Computed values

m-hafnium dioxide, C_{O}–Ta_{Hf}, charge -2, spin 1/2, on the O site with 4 Hf at a mean 2.20 Å, about C1 symmetry, nucleus: Hf with 7 O at 2.05 to 2.27 Å, 3.4 Å from the atom with the most spin; DD-PBE0 on HSE06 geometries; Voronoi atomic spin population ρ 0.009 electrons
zinc-blende Si₀.₅Ge₀.₅ (#216), Ga_{Si}–Hᵢ, an ordered alloy, charge -1, spin 1/2, about Cs symmetry, nucleus: Ge with 1 H at 1.72 Å, 2 Si at 2.36 Å and 1 Ga at 2.40 Å, 3.29 Å from the atom with the most spin; r2SCAN on HSE06 geometries (remark: this charge is never the stable one; probably depends on the cell's size); Voronoi atomic spin population ρ 0.128 electrons
HfZrO4 (Pc), F on O's site next to F on O's site, polar orthorhombic phase, Hf and Zr in alternate (001) planes, charge -1, spin 1/2, on the O site with 1 Hf and 2 Zr at a mean 2.11 Å and the O site with 1 Hf and 2 Zr at a mean 2.11 Å, about C1 symmetry, nucleus: Hf with 7 O at 2.04 to 2.23 Å, 3.5 Å from the atom with the most spin; r2SCAN on HSE06 geometries (remark: this charge is never the stable one); Voronoi atomic spin population ρ 0.057 electrons
monoclinic ZrO2 (P21/c), Ni on Zr's site, charge 0, spin 1, about C1 symmetry, nucleus: Ni with 6 O at 1.86 to 2.18 Å, part of the defect and with the most spin; r2SCAN on HSE06 geometries (remark: a lower, rearranged state exists); Voronoi atomic spin population ρ 0.971 electrons
4H-SiC (P63mc), Cl on C's site next to Ti on Si's site, 4H polytype, charge +2, spin 1/2, on the quasi-cubic site of C and the quasi-cubic site of Si, about Cs symmetry, nucleus: Si with 4 C at 1.85 to 1.94 Å, 2.67 Å from the atom with the most spin, mean of 2 alike; PBEsol on HSE06 geometries; Voronoi atomic spin population ρ 0.023 electrons
θ-aluminium oxide (#12), Si_{Al}–Si_{Al}, charge -1, spin 1/2, on the Al site with 4 O at a mean 1.77 Å and the Al site with 6 O at a mean 1.93 Å, about Cs symmetry, nucleus: Si with 3 O at 1.67 to 1.70 Å and 1 Si at 2.23 Å, part of the defect and with the most spin; PBEsol on HSE06 geometries (remark: this charge is never the stable one); Voronoi atomic spin population ρ 0.215 electrons
diamond cubic Si (Fd-3m), Au on Si's site next to S on Si's site, charge 0, spin 1/2, about Cs symmetry, nucleus: Si with 3 Si at 2.32 to 2.34 Å and 1 Au at 2.35 Å, 2.35 Å from the atom with the most spin; HSE06; Voronoi atomic spin population ρ 0.010 electrons; l = 0 projected spin population in the atom's PAW sphere -0.003 electrons; p-orbital spin population in the atom's PAW sphere -0.004 electrons; d contribution to the site's PAW-sphere spin magnetisation 0.005 electrons
GaP (gallium(III) phosphide), point defect Pt_{Ga}, charge -2, spin 1/2, about Cs symmetry, nucleus: P with 3 Ga at 2.31 to 2.33 Å and 1 Pt at 2.32 Å, 2.32 Å from the atom with the most spin, mean of 2 alike; HSE06; Voronoi atomic spin population ρ 0.047 electrons; l = 0 projected spin population in the atom's PAW sphere 0.002 electrons; p-orbital spin population in the atom's PAW sphere 0.017 electrons; d contribution to the site's PAW-sphere spin magnetisation 0.004 electrons
diamond-cubic Ge (Fd-3m), Mn on Ge's site, at the measured lattice, charge -2, spin 5/2, about Td symmetry, nucleus: Ge with 4 Ge at 2.43 to 2.46 Å, 3.99 Å from the atom with the most spin, mean of 12 alike; PBEsol on HSE06 geometries; Voronoi atomic spin population ρ 0.020 electrons